Simulation summary

Al₂Ge₂O₇ [No. 15], (110)-oriented surface by r²SCAN => surface energy 1.3 J/m²
Zr₂GeO₆ [No. 15] by r2SCAN+rVV10 => density 6.03 g/cm³, energy above competing phases 2 meV/atom, cohesive energy 6.86 eV/atom
ZrNb2N2 [P63/mmc] by PBEsol => volume 13 Å³ per atom
ZnZrN₂ [No. 33], (210)-oriented surface by r²SCAN (remark: may be polar) => surface energy 1.7 J/m²
CuAl [No. 198] by r²SCAN => formation energy -0.2 eV per atom [experimental value: CuAl (η2, C2/m): formation enthalpy -39.9 kJ/mol]
VMo₃Se₈ [No. 187], (0001)-oriented surface by r2SCAN+rVV10 => surface energy 0.2 J/m²
YTiN [No. 129] by r²SCAN => volume 16 Å³ per atom
ScFe₄B [No. 191] by r²SCAN => shear modulus 90 GPa, Young's modulus 228 GPa
MgBe₂N₂ [No. 115] by r²SCAN => theoretical least direct gap 4.43 eV
CoTeO₄ [No. 109] by r2SCAN+U => largest atomic moment 2.58 μB, magnetisation 0.00 T, size of the spin polarisation at Fermi level 0.00 %, lead of parallel spins over the best other order -15 meV per magnetic atom
MgZrFe₄ [No. 216] by PBEsol => volume 13 Å³ per atom
RuWO₄ [No. 35] by r2SCAN+rVV10 => formation energy -1.8 eV per atom